DFT results

* polar orthorhombic (Pca21) ZrO2 with N on 3.12% of the anion sites and F on 3.12% of the anion sites, stress-free, Zr32O60N2F2 cell: r2SCAN (remark: not checked against measurements) Hill bulk modulus 208 GPa, Hill shear modulus 105 GPa
* pristine Mo(110), reaction MoO2Cl2 → MoO2Cl* + Cl* at a full inhibitor layer of trimethylamine (bound by NMe3 → C3H8N* + ½ H2; 3.3 per nm²), less one molecule per cell,, 1.54 nm² surface unit cell: r²SCAN+rVV10 (remark: an unconfirmed saddle) reacting Mo-Cl distance at the transition state (shorter of two) 2.63 Å, reacting Mo-Cl distance at the transition state (longer of two) 3.34 Å, reacting Mo-Mo distance at the transition state 2.53 Å
* cubic diamond (carbon), substitutional oxygen atom, neutral defect with 2 unpaired electrons: PBEsol (remark: from a small supercell, whose images affect the defect strongly) distance from O to C (the 2 nearest C) 1.43 Å, stretching force constant between O and C (the 2 nearest C) 13.8 eV/Å², distance from O to C (the 3rd to 4th nearest C) 2.00 Å, stretching force constant between O and C (the 3rd to 4th nearest C) 5.8 eV/Å²
* the reaction MoI* + H* → Mo* + HI* on Mo/N-terminated β-Mo2N(001): RPBE//rev-vdW-DF2 (remark: only an estimate, as no saddle converged) activation barrier from the separately adsorbed reactants 2.20 eV
* a Si vacancy near the interface of Si4O5N2 on Si(001), 5.0 Å into the Si from interface 2, at a site bonded to 4 Si: HSE06 (remark: one site in one model) net spin moment (charge state +1) 1 μB, shortest distance across the vacancy, Si-Si (charge state +1) 2.58 Å, largest Hirshfeld spin of one atom, on Si (charge state +1) 0.43 μB
* monoclinic (P21/c) Hf0.5Zr0.5O2 with Ga on 12.5% of the cation sites and Ta on 12.5% of the cation sites, stress-free, one quasi-random Hf12Zr12Ga4Ta4O64 cell: HSE06 mean static permittivity (at fixed strain) 19.5, lowest principal static permittivity (at fixed strain) 16.6, middle principal static permittivity (at fixed strain) 20.0, highest principal static permittivity (at fixed strain) 21.8
* Ag$_{3}$Pt in Pm$\bar{3}$m: r²SCAN + Boltzmann transport (remark: this method missed its lab check) phonon-limited resistivity at 295 K 2.57 μΩ cm, phonon-limited resistivity at 373 K 3.25 μΩ cm, phonon-limited resistivity at 673 K 5.72 μΩ cm
* FeCl⁻ formation through loss of neutral CO in DEA to gaseous FeCl(CO): ωB97M-V//ωB97X-D3(BJ) (remark: not checked against measurements) thermochemical threshold energy at 0 K -0.21 eV
* a-InZnO (In:Zn = 1:1), O atom (neighbours Zn at 1.91 Å (which has 4 O), Zn at 2.06 Å (4 O), In at 2.10 Å (5 O), In at 2.27 Å (6 O); H at 2.20 Å; 2.2 Å from the defect) at interstitial H (charge 0; as H on metal; nearest metals Zn at 1.6 Å, Zn at 1.9 Å, In at 2.4 Å, Zn at 3.1 Å and Zn at 3.2 Å): LAK on r²SCAN geometries (remark: a learned potential made the glass; the structure isn't a minimum in HSE06; this form is never the stable one in HSE06) isotropic ¹⁷O hyperfine coupling -28.8 MHz, principal ¹⁷O hyperfine value (smallest in size) -8.8 MHz, principal ¹⁷O hyperfine value (middle in size) -9.1 MHz, principal ¹⁷O hyperfine value (largest in size) -68.5 MHz
* the reaction CH3CH(C)OH* → CH3CHC* + OH* on Co(0001): harmonic transition-state theory on optB88-vdW//rev-vdW-DF2 (remark: the same calculation in rev-vdW-DF2 missed its lab check on barriers) log10 of the forward rate constant in s⁻¹ (200 °C) 7.3, log10 of the forward rate constant in s⁻¹ (300 °C) 8.4, log10 of the forward rate constant in s⁻¹ (400 °C) 9.1, log10 of the backward rate constant in s⁻¹ (300 °C, per site at unit coverages) 1.6
* AbA-BcB-stacked bilayer of Janus MoSSe (S-Mo-Se, bottom to top) on MoSe$_{2}$, atomic planes listed from the bottom, A/B/C for anions, layers strained to share one in-plane unit cell: LDA (remark: not checked against measurements) valence band maximum relative to the vacuum above -4.754 eV, conduction band minimum relative to the vacuum above -3.925 eV
* elemental silicon, interstitial magnesium, net magnetization 0 μB (q = +2), 1 μB (q = +1): HISS (remark: depends on the cell's size; this method missed its lab check) transition level above valence band (+2/+1) 1.16 eV, transition level below conduction band (+2/+1) 0.26 eV; vs measured: Si (Fd-3m): defect level below the conduction band 108 meV (single crystal, for Mg, interstitial double donor, neutral Mg0 (0/+), optical absorption), defect level below the conduction band 107.5 meV (for Mg, double donor, interstitial, neutral Mg0)
* pristine Ru(0001), reaction MoCl5 → MoCl4* + Cl* at a full inhibitor layer of (dimethylamino)trimethylsilane (bound by SiMe3(NMe2) → SiC5H14N* + ½ H2; 1.9 per nm²), lateral cell area 1.57 nm², under 10 Pa of gas: transition-state theory on r²SCAN+rVV10 (remark: not checked against measurements; the inhibitors move aside, over an unknown barrier; the product can fall back, so it assumes a further step that takes 1 s; with estimated vibrations) log10 of the net rate per site in s⁻¹, ignoring competing reactions (250 °C) 3.3, log10 of the net rate per site in s⁻¹, ignoring competing reactions (400 °C) 2.7, log10 of the net rate per site in s⁻¹, ignoring competing reactions (550 °C) 2.3
* gas-phase dissociative ionization e⁻ + InMe2(NiPr2) → InMe2⁺ + NiPr2 + 2 e⁻: r²SCAN-D4//ωB97X-D3(BJ) (remark: not checked against measurements) thermochemical threshold energy at 0 K 8.27 eV
* isolated neutral Cl–Cl diatomic system, head-on impact, CM-frame energies, lowest electronic state obtained: scalar-relativistic CCSD(T) (remark: not checked against measurements) distance of closest approach (at 1000 eV) 0.4399 Å
* BPSG with an atomic ratio B:P:Si = 3:2:14 (modeled as Si$_{28}$B$_{6}$P$_{4}$O$_{75}$), reaction P=O + HF → P(F)-OH of one molecule with one P=O bond, one reaction site chosen for a low transition state: 1.45 Å double bond, attacked P 4-fold coordinated by O, doubly bonded O coordinated to 1 P: PBE0-D3(BJ) on r²SCAN+rVV10 geometries (remark: the glass is a bond-switching model) calculated gap of the cell at Γ (before the molecule comes) 7.81 eV, calculated gap of the cell at Γ (with the molecule beside it, before it reacts) 7.81 eV, calculated gap of the cell at Γ (in the product) 7.75 eV
* OH-terminated amorphous SiO$_{2}$ (4.1 OH nm⁻²), MoCl5 adsorbed on a full inhibitor layer of pinacolborane (bound by HBpin + H* → BC6H12O2* + H2; 2.8 per nm²), lateral cell area 1.45 nm², under 10 Pa of gas: transition-state theory on optB88-vdW//r²SCAN+rVV10 (remark: not checked against measurements; one patch of a glass that a learned potential made; the reference layer relaxed to a lower form; the slab has a lower form; with estimated vibrations) log10 of the equilibrium fractional coverage by the intact molecule, ignoring reactions (400 °C) -7.1
* InGaZnO$_{4}$ in the amorphous phase, Ga atom (bonded to 4 O; 2.38 Å from the defect) at interstitial H (charge +1; as a hydroxyl; nearest metals Ga at 2.4 Å, Ga at 2.5 Å, Zn at 2.7 Å, Ga at 3.0 Å and Ga at 3.1 Å): r2SCAN (remark: not checked against measurements; a learned potential made the glass; without the cell's charged background, about 0.2 eV higher per unit of positive charge; with the core hole its sign may differ) initial-state Ga 1s binding-energy shift (relative to its element's mean in the defect-free film) 0.35 eV, initial-state Ga 1s binding-energy shift (relative to the same atom without the defect) 0.45 eV
* amorphous In-Ga-Zn oxide (In:Ga:Zn = 2:1:2), O atom (bonded to 3 In and 1 Zn; to 3 In without the defect; 2.36 Å from the defect) at an O vacancy (charge +2; the missing O was bonded to 2 In, 1 Ga and 1 Zn; nearest metals Zn at 1.9 Å, Ga at 2.0 Å, In at 2.4 Å, In at 2.6 Å and Ga at 3.3 Å): LAK on r²SCAN geometries (remark: such values missed their lab check; a learned potential made the glass) quadrupole coupling C_Q of ¹⁷O 2.41 MHz
* gaseous NbF5(OH2)⁻, doublet, anion of: aquapentafluoroniobium: ωB97X-D3(BJ) highest Hirshfeld spin population on one F atom 0.06, Hirshfeld spin population on the aqua ligand 0.02
* gaseous CF3CHFCHF2, name: 1,1,1,2,3,3-hexafluoropropane: binary-encounter-Bethe (BEB) theory on Hartree-Fock orbitals with an ωB97M-V threshold (remark: not checked against measurements; its ionization threshold is unsure) electron energy at the peak of the ionization cross section 122 eV
* rhombohedral BaTiO3 in R3m, Fe on Ba's site: HSE06 (remark: this method missed its lab check on levels) zero phonon line (hole capture at charge 0) 2.21 eV, relaxation energy (hole capture at charge 0) 1.75 eV, mean phonon energy (hole capture at charge 0) 45 meV, lower bound on the Huang Rhys factor (hole capture at charge 0) 38.7, classical barrier to nonradiative capture (hole capture at charge 0) 0.03 eV
* S/Cu(110) with 11.2 S atoms nm⁻² adsorbed on the originally clean surface, surface unit cell of 0.72 nm²: r²SCAN+rVV10 (remark: a rebuilt layer, which a real surface needn't reach) mean Bader charge before the modification (lifted surface Cu bonded to 3 S of the added atoms) -0.01 e, mean Bader charge after the modification (lifted surface Cu bonded to 3 S of the added atoms) 0.50 e, mean length of the intact back bonds to Cu before the modification (lifted surface Cu bonded to 3 S of the added atoms) 2.478 Å, mean length of the intact back bonds to Cu after the modification (lifted surface Cu bonded to 3 S of the added atoms) 2.669 Å
* SiClI$_{3}$* → SiI$_{3}$* + Cl* on the Si-terminated tetragonal WSi$_{2}$(112) surface: RPBE//rev-vdW-DF2 (remark: not checked against measurements; an adsorbate has partly split) reaction energy (each species adsorbed separately) -1.42 eV